tetragonal Pt4Cu (I4/m, #87)
functional: r2SCAN
shear modulus G: 62.7 GPa
E-modulus: 174 GPa
lateral contraction ratio ν: 0.38
calculated density: 19.2 g/cm3
bulk modulus B: 250 GPa
AU: 0.86

Ti2Ta5 (I4/mmm)
functional: r2SCAN
shear modulus G: 50.3 GPa
E-modulus: 137 GPa
lateral contraction ratio ν: 0.36
calculated density: 13.2 g/cm3
bulk modulus B: 162 GPa
AU: 0.13

orthorhombic Ag2SnGeS4 (Pmn21, #31)
functional: r2SCAN
shear modulus G: 14.2 GPa
E-modulus: 38.4 GPa
lateral contraction ratio ν: 0.35
calculated density: 4.75 g/cm3
bulk modulus B: 41.4 GPa
AU: 2.7

RhGa3 (Cmcm)
functional: r2SCAN
shear modulus G: 41.0 GPa
E-modulus: 110 GPa
lateral contraction ratio ν: 0.34
calculated density: 8.33 g/cm3
bulk modulus B: 102 GPa
AU: 4.0

Hf4FeCu (P4/mmm)
functional: r2SCAN
shear modulus G: 54.3 GPa
E-modulus: 142 GPa
lateral contraction ratio ν: 0.31
calculated density: 12.7 g/cm3
bulk modulus B: 124 GPa
AU: 0.12

triclinic C8H12Br2O (P-1, #2)
functional: r2SCAN+rVV10
shear modulus G: 6.0 GPa
E-modulus: 15.4 GPa
lateral contraction ratio ν: 0.29
calculated density: 2.18 g/cm3
bulk modulus B: 12.1 GPa
AU: 1.3

orthorhombic Y2CrRuO7 (Imma, #74)
functional: r2SCAN+U
shear modulus G: 105 GPa
E-modulus: 266 GPa
lateral contraction ratio ν: 0.27
calculated density: 5.73 g/cm3
bulk modulus B: 194 GPa
AU: 0.01

hexagonal LiAu3Sn4 (P63mc, #186)
functional: r2SCAN
shear modulus G: 22.9 GPa
E-modulus: 62.2 GPa
lateral contraction ratio ν: 0.36
calculated density: 9.71 g/cm3
bulk modulus B: 72.1 GPa
AU: 0.13

rhombohedral ZnHfO3 (R-3c, #167)
functional: r2SCAN
shear modulus G: 89.6 GPa
E-modulus: 234 GPa
lateral contraction ratio ν: 0.31
calculated density: 8.21 g/cm3
bulk modulus B: 197 GPa
AU: 0.23

Sc6AsSe5 (C2/m)
functional: r2SCAN
shear modulus G: 47.7 GPa
E-modulus: 120 GPa
lateral contraction ratio ν: 0.26
calculated density: 5.00 g/cm3
bulk modulus B: 84.3 GPa
AU: 1.0

tetragonal Ti2RhPd (P4/mmm, #123)
functional: r2SCAN
shear modulus G: 63.5 GPa
E-modulus: 171 GPa
lateral contraction ratio ν: 0.35
calculated density: 8.40 g/cm3
bulk modulus B: 184 GPa
AU: 0.54

Sr2Pd3PtAl4 (P-4m2)
functional: r2SCAN
shear modulus G: 23.2 GPa
E-modulus: 64.1 GPa
lateral contraction ratio ν: 0.38
calculated density: 6.62 g/cm3
bulk modulus B: 88.7 GPa
AU: 1.4

hexagonal SrAg2 (P6/mmm, #191)
functional: r2SCAN
shear modulus G: 17.0 GPa
E-modulus: 44.8 GPa
lateral contraction ratio ν: 0.32
calculated density: 6.30 g/cm3
bulk modulus B: 38.1 GPa
AU: 0.49

monoclinic MgVN2 (P2/c, #13)
functional: r2SCAN
shear modulus G: 151 GPa
E-modulus: 360 GPa
lateral contraction ratio ν: 0.19
calculated density: 4.56 g/cm3
bulk modulus B: 193 GPa
AU: 0.14

Y3Pd3Al8 (C2/m)
functional: r2SCAN
shear modulus G: 52.9 GPa
E-modulus: 136 GPa
lateral contraction ratio ν: 0.28
calculated density: 5.17 g/cm3
bulk modulus B: 103 GPa
AU: 0.96

monoclinic Ca2Rh2In3 (C2/m, #12)
functional: r2SCAN
shear modulus G: 30.5 GPa
E-modulus: 80.2 GPa
lateral contraction ratio ν: 0.32
calculated density: 6.72 g/cm3
bulk modulus B: 69.2 GPa
AU: 1.6